DFT results

cubic Ta in Im-3m, cubic, constant hydrostatic P = 4 GPa, tension ∥ [111], other σ_ij relaxed, σ and ε referenced to the state under P alone by r2SCAN (remark: the structure may change to another form before the highest stress; past the first instability in r2SCAN) => shortest Ta–Ta bond length at peak stress among bonds present in the unstrained crystal 2.77 angstrom, max. Ta-Ta interatomic distance at max. stress (zero-strain neighbor list) 3.91 angstrom